SevenNet-l3i5 (machine-learned potential) gives a (110) slab of zircon-type yttrium phosphate (7.3 Å thick film) a γ_surf of 0.8 J/m^2.